Ge_3≡Ge• + Cl near the HfO2/Ge(001) interface, 0.6 Å into the Ge from interface 2, the lower (001) face of Ge against HfO2 by r2SCAN (remark: one site in one model; shallow levels aren't counted; a lower structure may be missing; the passivant also bonds to other atoms; includes a wider rearrangement of the stack) -> stable charge state throughout the Ge band gap 0.00 e
a Ge dangling bond (backed by two Ge and one O) with added OH near the interface of Al2O3 on Ge(001), 0.8 Å into the Ge from interface 1, the upper (001) face of Ge against Al2O3 by r2SCAN (remark: one site in one model; shallow levels aren't counted; a lower structure may be missing; the passivant also bonds to other atoms) -> stable charge state throughout the Ge band gap 0.00 e
interstitial H near the interface of GeO2 on Ge(001), 0.8 Å into the amorphous GeO2 from interface 1, bonded to 1 O at charge +1, bonded to 1 O at charge -1 by r2SCAN (remark: one site in one model; shallow levels aren't counted) -> stable charge state throughout the Ge band gap 1 e
Ge dangling bond (backed by two Ge and one O) with P in place of the Ge near the interface of SiO2 on Ge(001), 0.6 Å into the Ge from interface 1 by TASK (remark: one site in one model; shallow levels aren't counted) -> stable charge state throughout the Ge band gap 0.00 e